Simulation summary

| Compound | Symmetry | Case | observed | Theory | Remark | Result |
|---|---|---|---|---|---|---|
| ilmenite CdSnO₃ | - | - | - | TPSS | doubtful: it includes the strain energy of another functional's geometry | enthalpy of formation -1.54 eV per atom |
| TiTaRu₂ | Fm3̄m, #225 | using the TiTaMo₂ cell parameters | - | GGA-PBEsol | - | computed band-gap energy 0.00 eV |
| CsSnI₂Br | Imma, #74 | ordered variant in Imma | - | GGA-PBE | doubtful: it includes the strain energy of another functional's geometry | ΔE vs. P4/mmm order 2.481 meV per atom |
| Zr₄CN | P2/c, #13 | - | - | SevenNet-0 (machine-learned potential) | - | bulk modulus B0 156 GPa |
| MnCoF₄ | Cmmm, #65 | - | - | GGA-PBEsol | - | enthalpy of formation -1.96 eV per atom |
| Cd3HgSe3Te | P3m1 | - | - | GGA-PBEsol | without LO-TO splitting | ω_max(Γ) 186 1/cm |
| ordered Ba₀.₅Ca₀.₅HfO₃ | P4/mmm, #123 | using the BaCaTi₂O₆ cell parameters | - | DFT-LDA | - | ⟨dNN⟩ 2.085 Å; mean Hf-site bond distance (CN = 6) 1.941 Å |
| HfSi2GeO8 | P-1 | at 12 GPa | - | r²SCAN | - | lattice parameter a 4.350 Å; b-axis length 5.128 Å; c-axis lattice parameter 5.131 Å; theoretical density 6.796 g/cm3; ⟨dNN⟩ 1.787 Å; mean Hf-site bond distance (CN = 6) 2.019 Å |
| TaCr₄C₅ | R3̄m, #166 | - | - | GGA-PBEsol | - | theoretical density 8.522 g/cm3; ⟨dNN⟩ 2.035 Å; lattice parameter a 2.941 Å; c-axis lattice parameter 35.05 Å; mean Ta-site bond distance (CN = 6) 2.168 Å |
| Sc₄V₃As₃ | P6₃mc, #186 | - | - | GGA-PBE | - | largest on-site spin moment 0.000 μ_B |
| Al3B5N8 | Pmm2 | - | - | rev-vdW-DF2 | - | conduction-band effective mass 0.68 m_e |
| Co₂Ni₂Cu | R3̄m, #166 | - | - | GGA-PBE | - | near-Fermi-level density of states (DOS, window half-width ≈ 0.2 eV) 1.095 states/eV per atom; electron spin polarization in an energy window around EF -70.65 %; largest on-site spin moment 1.594 μ_B |
| Li2GaAlO4 | C2221 | -2% biaxial strain in the (001) plane | - | SevenNet-0+D3(BJ) (machine-learned potential) | - | E_strained − E_unstrained 3.203 meV per atom; ⟨σ∥⟩ (tension positive) -2.306 GPa |
| TiGeSi2N4O2 | P1 | +2% uniaxial strain along [010] | - | GGA-PBE | - | hole effective mass (harmonic mean over directions) 2.603 m_e; E_strained − E_unstrained 2.403 meV per atom; tension-positive uniaxial stress 2.935 GPa |
| Ag₅CdSn₂ | Pmm2, #25 | uniaxial strain ∥ [100]: +2% | - | GGA-PBEsol | - | near-Fermi-level density of states (DOS, window half-width ≈ 0.2 eV) 0.266 states/eV per atom; E_strained − E_unstrained 1.325 meV per atom; tension-positive uniaxial stress 0.914 GPa |
| PtNi₃Al₄ | P4/mmm, #123 | biaxial ε∥ = +2.4%, (001) plane | - | r²SCAN | doubtful: it includes the strain energy of another functional's geometry | E_strained − E_unstrained 7.053 meV per atom |
| KInS₂ | R3̄m, #166 | using the KLuS₂ cell parameters | - | GGA-PBE | without LO-TO splitting | ω_max(Γ) 264 1/cm |
| Ge3Si3N8 | P-6 | -1% biaxial strain in the (0001) plane | - | PBE+D3 | - | E_strained − E_unstrained 3.257 meV per atom; ⟨σ∥⟩ (tension positive) -4.558 GPa |
| rock-salt NaBr | - | - | bulk modulus 19.6 GPa (single crystal, 298 K, from single-crystal elastic constants) | AM05 | - | bulk modulus B0 19 GPa |
| VMn₅Co₄ | P4/mmm, #123 | - | - | revPBE | doubtful | near-Fermi-level density of states (DOS, window half-width ≈ 0.2 eV) 0.875 states/eV per atom; electron spin polarization in an energy window around EF 64.78 %; largest on-site spin moment 2.787 μ_B |
| HfNI | - | nanosheet, in-plane strain: -2%, biaxial | - | HSEsol | - | electron affinity χ 3.67 eV |
| Sn₈C₇Ge | P3m1, #156 | - | - | DFT-LDA | doubtful | near-Fermi-level density of states (DOS, window half-width ≈ 0.4 eV) 0.152 states/eV per atom |
| WMoTe4 | Cm | at 1 GPa | - | HSE06@PBE | - | computed band-gap energy 0.97 eV |
| TaWGe | P3m1, #156 | - | - | GGA-PBE | - | theoretical density 13.79 g/cm3; ⟨dNN⟩ 2.675 Å; lattice parameter a 3.195 Å; c-axis lattice parameter 5.955 Å; mean Ge-site bond distance (CN = 6) 2.725 Å |
| Sc₂ZrN₂S₂ | P6̄m2, #187 | - | - | GGA-PBE | - | lowest zone-center optical phonon frequency (negative if imaginary) -125.7 1/cm |
| ordered ScTa₀.₅Nb₀.₅O₄ | P2, #3 | strained +4.5% in shear between [010] and [100] | - | GGA-PBE | - | computed smallest direct gap 3.707 eV |
| ordered MoS₀.₂₅Te₁.₇₅ | Pm, #6 | - | - | rev-vdW-DF2 | - | lattice parameter a 6.031 Å; b-axis length 3.486 Å; c-axis lattice parameter 13.98 Å; theoretical density 7.397 g/cm3; ⟨dNN⟩ 2.651 Å; conventional-cell β 90.09 degrees |
| Sm4Fe3B5 | C2/m | - | - | GGA-PBE | - | lattice parameter a 11.93 Å; b-axis length 3.958 Å; c-axis lattice parameter 8.804 Å; conventional-cell β 104.9 degrees |
| ordered PtSn₀.₅Si₀.₅ | Pmn2₁, #31 | biaxial ε∥ = +2%, (001) plane | - | PET-OMAD-S (machine-learned potential) | - | E_strained − E_unstrained 8.125 meV per atom; ⟨σ∥⟩ (tension positive) 3.684 GPa |
| AlIn3N4 | P-43m | - | - | PET-MAD-S 1.6 (machine-learned potential) | - | volume per atom 14.1 Å^3/atom |
| HfOsSi | P6̄2m, #189 | uniaxial strain ∥ [112̄0]: -1.2% | - | PET-OMAD-S (machine-learned potential) | - | volume per atom 15.3 Å^3/atom |
| ordered CdS₀.₅Se₀.₅ | P3m1, #156 | 1 GPa | - | Stillinger-Weber (force field) | - | lowest zone-center optical phonon frequency (negative if imaginary) 85.45 1/cm |